Simulation summary

According to r²SCAN+rVV10, SnGe2As3 (space group C2/m) has an in-plane electron mass of 0.10 mₑ, a conduction-band density-of-states effective mass of 0.11 mₑ, a N_c at 300 K of 9.5e+17 cm⁻³, an energy separation to the next conduction band of 0.20 eV, a hole effective mass m_h* of 0.30 mₑ and an intralayer hole effective mass of 0.47 mₑ.

According to r²SCAN+rVV10, tetragonal InY8S4 (space group I4/m, no. 87) has a R(450 nm) of 39 %, a R(550 nm) of 42 %, a R(633 nm) of 44 % and a R(650 nm) of 45 %.